Computed values

compound, system, theory, remark, reaction energy of the ligand's uptake [eV]
(10-14) CoCl2, "reaction Co(N2H4)* + N2H4(g) → Co(N2H4)2* at a top Co atom (originally bonded to 5 Cl), surface area of 1.49 nm² per cell", r2SCAN+rVV10, not checked against measurements, -1.68